Within PBEsol, the (001) surface of GeO2 (space group C2/m) (6.0 Å film) is found to have an ionization energy of 8.39 eV.

Within r²SCAN, a Ga$_2$Al$_2$PSb$_3$(010) slab (space group Cm, monoclinic) (4.2 Å film) is found to have an ionization energy of 5.37 eV.

The (100) face of yttrium silver sulfide (YAgS$_2$) (space group C2, monoclinic) (6.6 Å film) was studied in r²SCAN, where its ionization energy equals 5.98 eV.

The (100) surface of BeHgS2 (space group Pna21) (9.6 Å film) was studied in PBEsol, where its ionization energy equals 6.07 eV.

Within sX-LDA, a RbSnCl$_2$I(110) slab (space group P-1, triclinic) (18.4 Å film) is found to have an ionization energy of 6.57 eV.

Within vdW-DF-cx, a film, in (100) orientation, of lead tin sulfide (Pb$_2$SnS$_3$) (about 8 Å thick ({110} on the underlying cubic axes), with Hg for the outermost Pb) is found to have an ionization energy of 5.00 eV.

The (100) face of barium strontium oxide (BaSr$_2$O$_3$) (space group Immm, orthorhombic) (3.7 Å film) was studied in r²SCAN, where its ionization energy equals 3.18 eV.

Within TASK, the (001) surface of FeSeS (space group P213) (5.5 Å film) is found to have an ionization energy of 4.84 eV.

Within SG4, a B-Ta$_2$O$_5$(001) slab (10.7 Å film) is found to have an ionization energy of 7.73 eV.

The (10-10) surface of CsK2At3 (space group P-3m1) (4.5 Å film) was studied in r²SCAN, where its ionization energy equals 5.10 eV.

Within PBEsol, the (010) face of gadolinium oxide (GdO$_2$) (space group C2/m, monoclinic) (7.8 Å film) is found to have an ionization energy of 4.11 eV.

Within LDA, a MnSe$_2$O$_5$(001) slab (space group C2/c, monoclinic) (5.1 Å film) is found to have an ionization energy of 4.98 eV.

Within PBEsol, the (11-20) face of praseodymium aluminum hydride (PrAlH$_6$) (space group R-3m, rhombohedral) (6.3 Å film) is found to have an ionization energy of 4.20 eV.

Within HSE06, the (010) surface of MgCd2SSe2 (space group Immm) (11.0 Å film) is found to have an ionization energy of 5.71 eV.

The (110) face of magnesium zirconium nitride (MgZrN$_2$) (space group I4$_1$/amd, tetragonal) (14.1 Å film) was studied in mTASK, where its ionization energy equals 3.20 eV.

Within HISS, a Ge$_4$Si(101) slab (space group I4$_1$/amd, tetragonal) (11.8 Å film, hydrogen-capped) is found to have an ionization energy of 4.92 eV.

an In$_4$P$_2$AsSb(11-20) slab (space group P3m1, trigonal) (4.3 Å film) was studied in HSE06, where its ionization energy equals 5.75 eV.

The (100) surface of Cd5Se3Te2 (space group I-4m2) (8.8 Å film) was studied in PBEsol, where its ionization energy equals 5.42 eV.

Within r2SCAN+SOC, a NaO$_2$Br(010) slab (space group P2$_1$/c, monoclinic) (17.0 Å film) is found to have an ionization energy of 4.71 eV.

Within PBEsol, the (11-20) surface of MgCdS2 (space group R3m) (4.1 Å film) is found to have an ionization energy of 6.29 eV.

Within BEEF-vdW, an In$_2$NAs(110) slab (space group Pmc2$_1$, orthorhombic) (6.7 Å film) is found to have an ionization energy of 5.28 eV.

The (010) face of sodium lithium neptunium oxide (Na$_2$Li$_2$NpO$_5$) (space group Cm, monoclinic) (9.0 Å film) was studied in HSE12s, where its ionization energy equals 5.64 eV.

Within r²SCAN, the (100) surface of CeS2 (space group P4/nmm) (12.0 Å film) is found to have an ionization energy of 6.60 eV.

The (110) face of magnesium zinc telluride (MgZnTe$_2$) (space group I-42d, tetragonal) (15.5 Å film) was studied in HSE06, where its ionization energy equals 6.02 eV.

Within HSE06, a film, in (10-10) orientation, of manganese aluminum oxide (Mn$_2$AlO$_6$) (about 8 Å thick (on the ordered crystal's own axes), with Cr for the outermost Mn) (remark: doubtful) is found to have an ionization energy of 8.91 eV.

a CaCu$_2$GeSe$_4$(100) slab (space group I-42m, tetragonal) (15.2 Å film) was studied in mTASK, where its ionization energy equals 4.70 eV.

A sheet of Hf3TiSe8 (space group R-3m) (1 layer) was studied in HSEsol, where its ionization energy equals 5.95 eV.

Within r2SCAN+rVV10, the (11-20) face of cesium actinium sulfide (CsAcS$_2$) (space group R3m, rhombohedral) (8.8 Å film) is found to have an ionization energy of 4.26 eV.

an InGa$_2$AsSb$_2$(010) slab (space group Cm, monoclinic) (4.3 Å film) was studied in PBEsol, where its ionization energy equals 4.94 eV.

A film, in (001) orientation, of NaSbS$_2$ (about 11 Å thick, with Ag for the outermost Na) was studied in optB86b-vdW, where its ionization energy equals 5.24 eV.

Within vdW-DF-cx, a Pb$_{\mathrm{Sn}}$ center in a sheet of tin platinum selenide (SnPt$_2$Se$_6$) (1 in 4) is found to have an ionization energy of 5.95 eV.

Within r²SCAN, the (11-20) surface of In4NP3 (space group P3m1) (8.0 Å film) is found to have an ionization energy of 5.49 eV.